Calculated properties

- pyrite-type PbO₂: DFT-r2SCAN Pb–O nearest-neighbor distance 2.19 angstrom
- PrAsSe [P4/nmm]: DFT-r2SCAN minimum As–As interatomic distance 2.85 angstrom, Pr–Se nearest-neighbor distance 2.98 angstrom
- La₂Sc₂Sn₂O [I4/mmm]: DFT-r2SCAN Sc–O nearest-neighbor distance 2.24 angstrom, La–O nearest-neighbor distance 2.96 angstrom, Sc–Sn nearest-neighbor distance 3.07 angstrom
- MgNb2O6 [Pbcn]: DFT-r2SCAN Nb–O nearest-neighbor distance 1.80 angstrom, Mg–O nearest-neighbor distance 2.07 angstrom
- ZnC4N2S4O8F12 [P21/c]: r2SCAN+rVV10 C–F nearest-neighbor distance 1.32 angstrom, S–O nearest-neighbor distance 1.42 angstrom, N–S nearest-neighbor distance 1.54 angstrom, Zn–O nearest-neighbor distance 2.03 angstrom
- Sr2ZnTeO6 [C2/m]: DFT-r2SCAN Te–O nearest-neighbor distance 1.93 angstrom, Zn–O nearest-neighbor distance 2.08 angstrom, Sr–O nearest-neighbor distance 2.53 angstrom
- TlBeSbCl₆ [P3]: r2SCAN+rVV10 Be–Cl nearest-neighbor distance 1.94 angstrom, Sb–Cl nearest-neighbor distance 2.39 angstrom, Tl–Cl nearest-neighbor distance 3.22 angstrom
- InP₃ [R3̄m]: DFT-r2SCAN minimum P–P interatomic distance 2.20 angstrom, In–P nearest-neighbor distance 2.66 angstrom
- MgHg2Cd2Se5 [I-4m2]: r2SCAN+rVV10 Mg–Se nearest-neighbor distance 2.57 angstrom, Cd–Se nearest-neighbor distance 2.64 angstrom, Hg–Se nearest-neighbor distance 2.66 angstrom
- Ba(O₂)₃ [C2/c]: DFT-r2SCAN minimum O–O interatomic distance 1.26 angstrom, Ba–O nearest-neighbor distance 2.67 angstrom
- Ac(NO₃)(OH)₂ [P2₁]: r2SCAN+rVV10 H–O nearest-neighbor distance 0.97 angstrom, N–O nearest-neighbor distance 1.23 angstrom, Ac–O nearest-neighbor distance 2.54 angstrom
- Ti₃AuH₃ [Pm3̄n]: DFT-r2SCAN Ti–H nearest-neighbor distance 1.86 angstrom, Ti–Au nearest-neighbor distance 2.95 angstrom